First-principles data

Calculations on the reaction O-H* + MoOCl4 → O-MoOCl3* + HCl at a full inhibitor layer of (dimethylamino)trimethylsilane (bound by SiMe3(NMe2) + H* → SiC3H9* + C2H7N; 2.8 per nm²), less one molecule per cell, on OH-terminated amorphous SiO2 (4.1 OH nm⁻²) (lateral cell area: 1.45 nm²) with r2SCAN+rVV10 (remark: one patch of a glass that a learned potential made; the slab has a lower form) yield a length of the reacting H–Cl bond in the transition-state structure of 1.53 Å, a length of the reacting Mo–O bond in the transition-state structure of 2.03 Å, a length of the reacting O–H bond in the transition-state structure of 1.22 Å and a length of the reacting Mo–Cl bond in the transition-state structure of 2.85 Å.